Task: estimate the r²SCAN+rVV10 result for Tm$_{3}$S$_{4}$ [Cmmm, orthorhombic].
Answer: width of the clear window above the lowest plasmon 1.61 eV, width of the hyperbolic range of photon energy 0.26 eV, chroma C* 14, lightness L* 38, redness a* -4 and yellowness b* -13

Q: What does r²SCAN+rVV10 give for TbS$_{2}$ [P4/nmm, tetragonal]?
A: The width of the clear window above the lowest plasmon is 0.00 eV, the width of the hyperbolic range of photon energy is 1.95 eV, the chroma C* is 44, the lightness L* is 71, the redness a* is 8 and the yellowness b* is 43.

Task: estimate the r²SCAN+rVV10 result for Sc$_{2}$TiN$_{3}$ [I4/mmm, tetragonal].
Answer: width of the clear window above the lowest plasmon 0.00 eV, width of the hyperbolic range of photon energy 0.00 eV, chroma C* 13, lightness L* 52, redness a* -9 and yellowness b* -10

Task: estimate the r2SCAN meta-GGA result for Ba$_{6}$Sb$_{3}$O$_{2}$ [I4/mmm, tetragonal].
Answer: width of the clear window above the lowest plasmon 0.90 eV, width of the hyperbolic range of photon energy 0.00 eV, chroma C* 5, lightness L* 56, redness a* -4 and yellowness b* -3

Task: estimate the r2SCAN meta-GGA result for Ta$_{4}$N$_{5}$ [I4/m, tetragonal].
Answer: width of the clear window above the lowest plasmon 0.00 eV, width of the hyperbolic range of photon energy 0.81 eV, lightness L* 85.2, yellowness b* 8, least plasma energy over polarisations 2.96 eV and ratio of the second-greatest to the greatest of the three principal plasma energies 0.36

Task: estimate the r2SCAN meta-GGA result for CuZr$_{4}$S$_{8}$ [F-43m, cubic].
Answer: width of the clear window above the lowest plasmon 0.32 eV, width of the hyperbolic range of photon energy 0.00 eV, chroma C* 8, lightness L* 66.8, redness a* 2 and yellowness b* 7

Task: estimate the r²SCAN+rVV10 result for Rb$_{3}$In$_{2}$Sb$_{2}$ [Immm, orthorhombic].
Answer: width of the clear window above the lowest plasmon 0.82 eV, width of the hyperbolic range of photon energy 0.40 eV, chroma C* 6, lightness L* 61.4, redness a* 1 and yellowness b* -5

Q: What does r2SCAN meta-GGA give for BaAlGeF [P4/nmm, tetragonal]?
A: The width of the clear window above the lowest plasmon is 0.06 eV, the width of the hyperbolic range of photon energy is 0.15 eV, the chroma C* is 14, the lightness L* is 65, the redness a* is 2 and the yellowness b* is -13.

Task: estimate the r2SCAN meta-GGA result for Y$_{2}$MgS$_{3}$ [P-3m1, trigonal].
Answer: width of the clear window above the lowest plasmon 0.00 eV, width of the hyperbolic range of photon energy 1.22 eV, chroma C* 20, lightness L* 76, redness a* -10 and yellowness b* 18

Task: estimate the r2SCAN meta-GGA result for BiReO4 [Cmcm].
Answer: width of the clear window above the lowest plasmon 0.98 eV, width of the hyperbolic range of photon energy 0.90 eV, chroma C* 25, lightness L* 67, redness a* 3 and yellowness b* 25

Q: What does r2SCAN meta-GGA give for Sr$_{3}$CrS$_{5}$ [P6$_{3}$/mcm, hexagonal]?
A: The width of the clear window above the lowest plasmon is 0.00 eV, the width of the hyperbolic range of photon energy is 1.26 eV, the chroma C* is 6, the lightness L* is 52, the redness a* is -4 and the yellowness b* is -5.

Q: What does r2SCAN meta-GGA give for MgHf$_{3}$N$_{4}$ [Pm-3m, cubic]?
A: The width of the clear window above the lowest plasmon is 1.01 eV, the width of the hyperbolic range of photon energy is 0.00 eV, the chroma C* is 41, the lightness L* is 75, the redness a* is -13 and the yellowness b* is 38.

Q: What does r2SCAN meta-GGA give for K$_{3}$Ta$_{12}$O$_{31}$ [Pm, monoclinic]?
A: The width of the clear window above the lowest plasmon is 2.75 eV, the width of the hyperbolic range of photon energy is 0.51 eV, the chroma C* is 3, the lightness L* is 46, the redness a* is 0.00 and the yellowness b* is -3.

Q: What does r2SCAN meta-GGA give for Nb$_{3}$WSe$_{2}$S$_{6}$ [Imm2, orthorhombic]?
A: The width of the clear window above the lowest plasmon is 0.00 eV, the width of the hyperbolic range of photon energy is 0.07 eV, the chroma C* is 8, the lightness L* is 64, the redness a* is -2 and the yellowness b* is -8.

Q: What does r2SCAN meta-GGA give for MgSc$_{2}$S$_{3}$ [P-3m1, trigonal]?
A: The width of the clear window above the lowest plasmon is 0.00 eV, the width of the hyperbolic range of photon energy is 0.96 eV, the chroma C* is 32, the lightness L* is 72.6, the redness a* is -6 and the yellowness b* is 32.

Task: estimate the r²SCAN+rVV10 result for PbY$_{2}$O$_{2}$ [I4/mmm, tetragonal].
Answer: width of the clear window above the lowest plasmon 0.30 eV, width of the hyperbolic range of photon energy 1.99 eV, chroma C* 43, lightness L* 72, redness a* 23 and yellowness b* 37